{"compound": "hydroxylated α-Al₂O₃(0001) (15.3 bridging OH nm⁻²)", "system": "reaction O-H* + Al2Me6 → O-Al2Me5* + CH4 (first ligand exchange), computational cell spanning 1.37 nm^2", "method": "transition-state theory on r²SCAN+rVV10", "remark": "this method missed its lab check on barriers; a lower path may exist", "log10 of the rate constant of crossing the barrier in s⁻¹ (from the adsorbed state, 100 °C)": 3.7, "log10 of the rate constant of crossing the barrier in s⁻¹ (from the adsorbed state, 200 °C)": 5.7, "log10 of the rate constant of crossing the barrier in s⁻¹ (from the adsorbed state, 300 °C)": 7.0, "log10 of the rate constant of crossing the barrier in s⁻¹ (from the adsorbed state, 400 °C)": 8.0}
{"compound": "(0001) face of β-Si₃N₄ bearing 6.0 NH₂ and 6.0 NH per 100 Å²", "system": "reaction N-H* + SiMe(OMe)3 → N-SiMe(OMe)2* + MeOH (first ligand exchange), computational cell spanning 1.50 nm^2", "method": "transition-state theory on HSE06-D3(BJ)//r²SCAN+rVV10", "remark": "r2SCAN+rVV10 missed its lab check on barriers; a higher saddle may lie on the way", "log10 of the rate constant of crossing the barrier in s⁻¹ (from the adsorbed state, 100 °C)": -2.6, "log10 of the rate constant of crossing the barrier in s⁻¹ (from the adsorbed state, 200 °C)": 0.4, "log10 of the rate constant of crossing the barrier in s⁻¹ (from the adsorbed state, 300 °C)": 2.3, "log10 of the rate constant of crossing the barrier in s⁻¹ (from the adsorbed state, 400 °C)": 3.7}
{"compound": "low-cristobalite SiO₂(101) with 4.9 single silanol groups per square nanometre", "system": "reaction O-H* + MnCp2 → O-Mn(C5H5)* + CpH (first ligand exchange), 1.63 nm² simulation cell", "method": "transition-state theory on RPBE//r²SCAN+rVV10", "remark": "r2SCAN+rVV10 missed its lab check on barriers; a spin crossing wasn't calculated", "log10 of the rate constant of crossing the barrier in s⁻¹ (from the adsorbed state, 100 °C)": -0.8, "log10 of the rate constant of crossing the barrier in s⁻¹ (from the adsorbed state, 200 °C)": 2.3, "log10 of the rate constant of crossing the barrier in s⁻¹ (from the adsorbed state, 300 °C)": 4.3, "log10 of the rate constant of crossing the barrier in s⁻¹ (from the adsorbed state, 400 °C)": 5.7}
{"compound": "H-precovered InN(0001), reaction site excepted", "system": "reaction InCH3(g) + NH2* → NH(InH(CH3))* (insertion in a surface bond) at a surface In atom, H-covered to 0.75 monolayer, next to an H-covered In, 1.30 nm² periodic surface cell", "method": "transition-state theory on rev-vdW-DF2//r²SCAN+rVV10", "remark": "not checked against measurements; a higher saddle may lie on the way; the path was followed in a higher electronic state; the surface rearranged as it relaxed", "log10 of the rate constant of crossing the barrier in s⁻¹ (from the adsorbed state, 400 °C)": -2.0, "log10 of the rate constant of crossing the barrier in s⁻¹ (from the adsorbed state, 550 °C)": 0.8, "log10 of the rate constant of crossing the barrier in s⁻¹ (from the adsorbed state, 700 °C)": 2.6}